First-principles data

DFT-PBEsol gives Ga2SbBi [No. 122] (remark: without LO-TO splitting) a highest-frequency Γ mode without LO–TO splitting of 209 cm⁻¹.
SG4 predicts that Ta2C (tantalum carbide) [No. 162] (remark: without LO-TO splitting) has a highest-frequency Γ mode without LO–TO splitting of 701 cm⁻¹.
EAM (force field) predicts that the Co-Au compound Co7Au [No. 225] (remark: without LO-TO splitting) has a highest-frequency Γ mode without LO–TO splitting of 282 cm⁻¹.
PET-OMat-S (machine-learned potential) predicts that ordered Mg0.25Hg0.75Te [No. 38] (remark: without LO-TO splitting) has a highest-frequency Γ mode without LO–TO splitting of 233 cm⁻¹.
DFT-HSE06 predicts that the Ta-W-Ti compound TaW2Ti [No. 12] (remark: without LO-TO splitting) has a highest-frequency Γ mode without LO–TO splitting of 262 cm⁻¹.
DFT-r2SCAN predicts that ThTlInF6 (thorium thallium indium fluoride) [No. 174] (remark: without LO-TO splitting) has a highest-frequency Γ mode without LO–TO splitting of 441 cm⁻¹.
PET-OMat-S (machine-learned potential) predicts that Ba2V3O9 [P21] (+0.75% uniaxial strain along [001]) (remark: without LO-TO splitting) has a highest-frequency Γ mode without LO–TO splitting of 887 cm⁻¹.
DFT-PBEsol predicts that Cr3Ge (chromium germanide) [No. 221] (remark: without LO-TO splitting) has a highest-frequency Γ mode without LO–TO splitting of 297 cm⁻¹.